Computed values

With HSE06, we obtain for Ag2CdSiS2Se2 [C2] (+1.6% uniaxial strain along [010]) a mean electron mass of 0.18 m_e.
Calculations on LaTaN2O [Fmmm, No. 69] (+0.75% biaxial strain in the (001) plane) with r²SCAN yield a mean electron mass of 0.38 m_e.